{"compound": "orthorhombic ZnInON", "space_group": "Pca2₁", "method": "r²SCAN", "mean atoms-in-molecules (AIM) basin volume for Zn [Å^3]": 11.1, "mean atoms-in-molecules (AIM) basin volume for In [Å^3]": 14.9, "mean atoms-in-molecules (AIM) basin volume for O [Å^3]": 13.8, "mean atoms-in-molecules (AIM) basin volume for N [Å^3]": 14.9}
{"compound": "trigonal Ta₂MoO₆", "space_group": "P-31m", "method": "r2SCAN+U", "K0 [GPa]": 192}
{"compound": "cubic MoMn₄Zn", "space_group": "F-43m", "method": "r²SCAN", "average manganese spin moment with its induced spin polarisation included [μB]": 1.81}
{"compound": "hexagonal ordered W₀.₂₅Mo₀.₇₅Te₀.₅Se₁.₅", "space_group": "P-6m2", "method": "r2SCAN+rVV10", "energy above the hull (EAH) [meV atom⁻¹]": 44, "crystal binding energy relative to isolated atoms [eV/atom]": 4.53, "ρ [g/cm3]": 7.62, "E_form (SOC) [eV/atom]": -0.555}
{"compound": "orthorhombic TiV₂Mo₃B₄", "space_group": "Amm2", "method": "r²SCAN", "electronic DOS at the Fermi energy [per eV per atom]": 0.29}
{"compound": "monoclinic FeAsP", "space_group": "P2/m", "method": "r²SCAN", "me* at 8° from the (100) plane normal [mₑ]": 0.93, "electron effective mass along the b axis [mₑ]": 1.1, "effective mass of electrons at an angle of 8° to the crystallographic c axis [mₑ]": 2.9}
{"compound": "orthorhombic MgCu₂Ga₃", "space_group": "Immm", "method": "r²SCAN", "intensity reflection coefficient at 450 nm [%]": 73, "intensity reflection coefficient at 550 nm [%]": 75, "intensity reflection coefficient at 633 nm [%]": 77, "intensity reflection coefficient at 650 nm [%]": 77}
{"compound": "In6GaSn5", "space_group": "Immm", "method": "r²SCAN", "dNN(In–Ga) [angstrom]": 2.90, "NN Sn–Sn separation [angstrom]": 3.13}